DFT results

MgHg2S2Se [P3m1], pressurized to 2 GPa / PBE / cell length a 4.183 Å / c-axis lattice parameter 10.23 Å / density ρ 6.086 g cm⁻³ / average nearest-neighbor distance 2.536 Å / ⟨dNN⟩ (Hg site, 4-fold coordination) 2.592 Å
W3MoO12 [P4mm], -2% biaxial strain in the (001) plane / PBEsol / cell length a 5.214 Å / c-axis lattice parameter 8.048 Å / density ρ 6.371 g cm⁻³ / average nearest-neighbor distance 1.807 Å / shortest bond length from W to its first coordination sphere 1.742 Å / first-shell W bond distance (max.) 1.880 Å
Ca3WO6 [R-3], -2% biaxial strain in the (0001) plane / r2SCAN / cell length a 9.202 Å / c-axis lattice parameter 11.24 Å / density ρ 4.838 g cm⁻³ / average nearest-neighbor distance 2.033 Å / shortest bond length from W to its first coordination sphere 1.927 Å / first-shell W bond distance (max.) 1.936 Å
Pb2GeSiO8 [Cmm2] / PBEsol / cell length a 6.533 Å / lattice constant b 6.560 Å / c-axis lattice parameter 6.244 Å / density ρ 7.981 g cm⁻³ / average nearest-neighbor distance 1.892 Å / shortest bond length from Ge to its first coordination sphere 1.902 Å